Calculated properties

## low-density a-InGaZnO4 model with ρ = 5.24 g·cm⁻³, O atom (bonded to 3 In and 1 Ga; 3.23 Å from the defect) at an O vacancy holding one H (charge -1; as H on metal; the missing O was bonded to 2 Ga and 1 Zn; nearest metals Zn at 1.5 Å, Ga at 1.7 Å, Ga at 2.1 Å, In at 3.3 Å and In at 3.8 Å)
LAK on r2SCAN geometries results
remark: such values missed their lab check; a learned potential made the glass; metals trap two of the electrons, and in HSE06 such forms are almost never as stable as charge +1
quadrupole coupling C_Q of ¹⁷O: 1.92 MHz

## amorphous In-Ga-Zn oxide (In:Ga:Zn = 1:3:2), O atom (bonded to 2 In and 1 Ga; 3.47 Å from the defect) at interstitial H (charge +1; as a hydroxyl; nearest metals Ga at 2.4 Å, Ga at 2.5 Å, Ga at 2.5 Å, Ga at 2.7 Å and In at 3.2 Å)
HSE06 on r2SCAN geometries results
remark: such values missed their lab check; a learned potential made the glass
quadrupole coupling C_Q of ¹⁷O: 4.33 MHz

## amorphous In-Ga-Zn oxide (In:Ga:Zn = 1:1:4), O atom (bonded to 1 In, 2 Ga and 1 Zn; 2.70 Å from the defect) at interstitial H (charge -1; as H on metal; nearest metals Zn at 1.7 Å, In at 1.8 Å, Zn at 2.6 Å, Ga at 3.2 Å and Zn at 3.2 Å)
LAK on r2SCAN geometries results
remark: such values missed their lab check; a learned potential made the glass; usually not the lowest form at this charge
quadrupole coupling C_Q of ¹⁷O: 0.87 MHz

## non-crystalline In2O3, O atom (bonded to 4 In; 3.58 Å from the defect) at an O vacancy (charge +2; the missing O was bonded to 4 In; nearest metals In at 2.0 Å, In at 2.4 Å, In at 2.5 Å, In at 2.7 Å and In at 3.2 Å)
r2SCAN results
remark: such values missed their lab check; a learned potential made the glass; includes a lasting rearrangement of the glass; the sign means little, as η is near 1
quadrupole coupling C_Q of ¹⁷O: -2.45 MHz
field-gradient asymmetry η: 0.98

## a-InGaZnO (In:Ga:Zn = 2:1:1), O atom (bonded to 2 In and 1 Ga; 3.05 Å from the defect) at interstitial H (charge -1; as H on metal; nearest metals In at 1.7 Å, Zn at 2.3 Å, Ga at 3.0 Å, In at 3.4 Å and In at 3.4 Å)
LAK on r2SCAN geometries results
remark: such values missed their lab check; a learned potential made the glass; usually not the lowest form at this charge
quadrupole coupling C_Q of ¹⁷O: 4.18 MHz

## a-In-Ga-O (cation ratio In:Ga = 2:1), O atom (bonded to 3 In and 1 Ga at 1.82 to 2.46 Å), pristine structure from quench run 1
r2SCAN with semicore states results
remark: such values missed their lab check; a learned potential made the glass
quadrupole coupling C_Q of ¹⁷O: 2.91 MHz

## a-In-Zn-O (cation ratio In:Zn = 1:3), O atom (bonded to 1 In and 3 Zn at 1.92 to 2.18 Å), pristine structure from quench run 1
r2SCAN with semicore states results
remark: such values missed their lab check; a learned potential made the glass
quadrupole coupling C_Q of ¹⁷O: 3.47 MHz

## a-InGaZnO (In:Ga:Zn = 3:1:2), O atom (bonded to 2 In and 1 Zn at 1.96 to 2.34 Å), pristine structure from quench run 3
HSE06 on r2SCAN geometries results
remark: such values missed their lab check; a learned potential made the glass; the sign means little, as η is near 1
quadrupole coupling C_Q of ¹⁷O: -5.02 MHz

## amorphous In-Ga-Zn oxide (In:Ga:Zn = 3:1:1), O atom (bonded to 1 In, 1 Ga and 1 Zn; 1.50 Å from the defect) at interstitial H (charge -1; as a hydroxyl; nearest metals Zn at 2.5 Å, Ga at 2.5 Å, Zn at 2.5 Å, In at 2.6 Å and In at 2.8 Å)
LAK on r2SCAN geometries results
remark: such values missed their lab check; a learned potential made the glass; it may ionize in a larger cell; metals trap two of the electrons, and in HSE06 such forms are almost never as stable as charge +1; includes a lasting rearrangement of the glass
quadrupole coupling C_Q of ¹⁷O: 3.88 MHz

## a-In-Ga-O (cation ratio In:Ga = 3:1), O atom (bonded to 3 In and 1 Ga at 1.95 to 2.30 Å), pristine structure from quench run 4
LAK on r2SCAN geometries results
remark: such values missed their lab check; a learned potential made the glass
quadrupole coupling C_Q of ¹⁷O: -2.08 MHz

## a-In-Ga-O (cation ratio In:Ga = 1:1), O atom (bonded to 1 In and 2 Ga; to 2 In and 2 Ga without the defect; 2.55 Å from the defect) at an O vacancy holding one H (charge -1; as H on metal; the missing O was bonded to 1 In and 2 Ga; nearest metals In at 1.5 Å, Ga at 1.7 Å, Ga at 2.7 Å, Ga at 3.5 Å and In at 3.7 Å)
LAK on r2SCAN geometries results
remark: such values missed their lab check; a learned potential made the glass; metals trap two of the electrons, and in HSE06 such forms are almost never as stable as charge +1; the sign means little, as η is near 1
quadrupole coupling C_Q of ¹⁷O: -3.89 MHz

## a-InGaZnO (In:Ga:Zn = 4:2:3), O atom (bonded to 4 In at 2.09 to 2.39 Å), pristine structure from quench run 3
LAK on r2SCAN geometries results
remark: such values missed their lab check; a learned potential made the glass
quadrupole coupling C_Q of ¹⁷O: 1.84 MHz

## a-InGaZnO (In:Ga:Zn = 5:1:3), O atom (bonded to 2 In, 1 Ga and 1 Zn; 2.85 Å from the defect) at an O vacancy (charge +2; the missing O was bonded to 1 In, 1 Ga and 2 Zn; nearest metals Zn at 2.0 Å, Zn at 2.3 Å, In at 2.6 Å, Ga at 2.9 Å and Ga at 3.2 Å)
r2SCAN results
remark: such values missed their lab check; a learned potential made the glass; includes a lasting rearrangement of the glass; the sign means little, as η is near 1
quadrupole coupling C_Q of ¹⁷O: 2.42 MHz
field-gradient asymmetry η: 0.98

## a-InGaZnO (In:Ga:Zn = 1:2:1), O atom (bonded to 1 In, 1 Ga and 2 Zn; 3.89 Å from the defect) at an O vacancy (charge +2; the missing O was bonded to 1 In, 1 Ga and 1 Zn; nearest metals Zn at 2.1 Å, Ga at 2.7 Å, In at 2.9 Å, Zn at 3.4 Å and Ga at 3.5 Å)
HSE06 on r2SCAN geometries results
remark: such values missed their lab check; a learned potential made the glass; includes a lasting rearrangement of the glass
quadrupole coupling C_Q of ¹⁷O: 3.18 MHz

## a-Ga-Zn-O (cation ratio Ga:Zn = 1:5), O atom (bonded to 1 Ga and 2 Zn; 3.10 Å from the defect) at an O vacancy (charge 0; the missing O was bonded to 1 Ga and 2 Zn; nearest metals Ga at 1.6 Å, Zn at 1.7 Å, Zn at 2.4 Å, Zn at 2.8 Å and Zn at 2.8 Å)
HSE06 on r2SCAN geometries results
remark: such values missed their lab check; a learned potential made the glass
quadrupole coupling C_Q of ¹⁷O: -4.30 MHz

## a-InGaZnO (In:Ga:Zn = 1:1:2), O atom (bonded to 1 In, 1 Ga and 2 Zn; 3.90 Å from the defect) at an O vacancy holding one H (charge -1; as H on metal; the missing O was bonded to 1 Ga and 2 Zn; nearest metals Zn at 1.6 Å, Zn at 1.9 Å, Ga at 2.0 Å, Zn at 2.9 Å and Ga at 3.3 Å)
HSE06 on r2SCAN geometries results
remark: such values missed their lab check; a learned potential made the glass; it may ionize in a larger cell; metals trap two of the electrons, and in HSE06 such forms are almost never as stable as charge +1
quadrupole coupling C_Q of ¹⁷O: 2.92 MHz